| Formula | System | Theory | Remark | Result |
|---|---|---|---|---|
| 3C-SiC (F-43m) with Te on 1.56% of the Si sites (7.6×10²⁰ cm⁻³) | periodic array of neutral dopants, at the undoped r2SCAN lattice, no spin-orbit coupling | LAK on r²SCAN geometries | not checked against measurements | penetration of the Fermi level into the conduction band of the impurity-free host with as many electrons in a uniform positive background 0.631 eV |
| SiGe (F-43m) with P on 6.25% of the Si sites (1.5×10²¹ cm⁻³) | ordered alloy, periodic array of neutral dopants, at the undoped r2SCAN lattice, no spin-orbit coupling | TASK on r²SCAN geometries | not checked against measurements; the sampled k-points may miss some valleys | Fermi level position above the CBM 0.344 eV |
| Zr-substituted InGaZnO₄ (R3m, 25% of the In sublattice, 3.1×10²¹ cm⁻³) | Ga/Zn layer-ordered crystal, periodic neutral dopants, pristine r2SCAN cell, no SOC | TASK on r²SCAN geometries | not checked against measurements | penetration of the Fermi level into the conduction band of the impurity-free host with as many electrons in a uniform positive background 1.933 eV |
| SiGe (F-43m) with P on 3.12% of the Si sites (7.3×10²⁰ cm⁻³) | ordered alloy, periodic array of neutral dopants, at the undoped r2SCAN lattice, no spin-orbit coupling | LAK on r²SCAN geometries | not checked against measurements | penetration of the Fermi level into the conduction band of the impurity-free host with as many electrons in a uniform positive background 0.226 eV |
| c-Si (Fd-3m) containing 1.5×10²¹ Te atoms per cm³ on lattice sites (3.12 at.%) | periodic charge-neutral doping, pristine r2SCAN lattice constants, SOC not included | HSE06 on r²SCAN geometries | not checked against measurements | rigid-band EF − E_CBM of the pure host at equal electron concentration 0.536 eV; g(EF) of the undoped host in the rigid-band model at equal electron concentration 9.8e+21 per eV per cm³ |
| W-substituted InGaZnO₄ (R3m, 25% of the In sublattice, 3.1×10²¹ cm⁻³) | Ga/Zn layer-ordered crystal, periodic neutral dopants, pristine r2SCAN cell, no SOC | TASK on r²SCAN geometries | not checked against measurements; dopant states pin the Fermi level, so the carrier count is an estimate | Fermi level position above the CBM 0.326 eV |
| Nb-doped In₂O₃ (Ia-3, 6.25% of In sites substituted, 1.9×10²¹ cm⁻³) | neutral dopants periodically arranged on sites of symmetry 2 with 6-fold oxygen coordination, undoped lattice constants from r2SCAN, SOC omitted | TASK on r²SCAN geometries | not checked against measurements; another form is close in energy, and other methods may prefer it | penetration of the Fermi level into the conduction band of the impurity-free host with as many electrons in a uniform positive background 1.611 eV |
| SiGe (F-43m) with Sb replacing 3.7% of the Si atoms (8.7×10²⁰ cm⁻³) | ordered alloy, periodic dopants in charge state q = 0, undoped lattice parameters from r2SCAN, w/o SOC | LAK on r²SCAN geometries | not checked against measurements | rigid-band EF − E_CBM of the pure host at equal electron concentration 0.252 eV; g(EF) of the undoped host in the rigid-band model at equal electron concentration 5.5e+21 per eV per cm³ |
| heavily sulfur-doped GaAs (F-43m, 1.4×10²¹ dopant atoms/cm³ on 6.25% of the arsenic sites) | periodic charge-neutral doping, pristine r2SCAN lattice constants, SOC not included | r2SCAN | not checked against measurements; the sampled k-points may miss some valleys | penetration of the Fermi level into the conduction band of the impurity-free host with as many electrons in a uniform positive background 0.868 eV |
| phosphorus-doped 3C-SiC (F-43m) with [P_C] = 7.6×10²⁰ cm⁻³ (1.56% of that sublattice) | periodic charge-neutral doping, pristine r2SCAN lattice constants, SOC not included | LAK on r²SCAN geometries | not checked against measurements | penetration of the Fermi level into the conduction band of the impurity-free host with as many electrons in a uniform positive background 0.411 eV |
| P42/mnm SnO₂ with [Ta_Sn] = 1.1×10²¹ cm⁻³ (4.17% of Sn sites) | periodic charge-neutral doping, pristine r2SCAN lattice constants, SOC not included | LAK on r²SCAN geometries | not checked against measurements | penetration of the Fermi level into the conduction band of the impurity-free host with as many electrons in a uniform positive background 1.253 eV |
| heavily tin-doped GaAs (F-43m, 1.4×10²¹ dopant atoms/cm³ on 6.25% of the gallium sites) | periodic charge-neutral doping, pristine r2SCAN lattice constants, SOC not included | HSE06 on r²SCAN geometries | not checked against measurements; the sampled k-points may miss some valleys | penetration of the Fermi level into the conduction band of the impurity-free host with as many electrons in a uniform positive background 0.833 eV |
| heavily germanium-doped GaAs (F-43m, 1.4×10²¹ dopant atoms/cm³ on 6.25% of the gallium sites) | periodic charge-neutral doping, pristine r2SCAN lattice constants, SOC not included | TASK on r²SCAN geometries | not checked against measurements; the sampled k-points may miss some valleys | penetration of the Fermi level into the conduction band of the impurity-free host with as many electrons in a uniform positive background 0.802 eV |
| P63mc ZnO containing 2.6×10²¹ cm⁻³ of Br_O substitutional defects (6.25% of O sites) | periodic charge-neutral doping, pristine r2SCAN lattice constants, SOC not included | LAK on r²SCAN geometries | not checked against measurements | penetration of the Fermi level into the conduction band of the impurity-free host with as many electrons in a uniform positive background 1.746 eV |
| Ge (Fd-3m) with As on 0.463% of the Ge sites (2.0×10²⁰ cm⁻³) | periodic array of neutral dopants, at the undoped r2SCAN lattice, no spin-orbit coupling, conduction band edge taken at L | LAK on r²SCAN geometries | not checked against measurements; the sampled k-points may miss some valleys | penetration of the Fermi level into the conduction band of the impurity-free host with as many electrons in a uniform positive background 0.194 eV |
| heavily Sb-doped Si₃Ge (P-4m2) with 0.694% substitution on the Si sublattice (2.5×10²⁰ cm⁻³) | ordered alloy, periodic array of neutral dopants, site beside 2 Si and 2 Ge, at the undoped r2SCAN lattice, site symmetry mm2, no spin-orbit coupling | r2SCAN | not checked against measurements; another form is close in energy, and other methods may prefer it; the sampled k-points may miss some valleys | Fermi level position above the CBM 0.254 eV |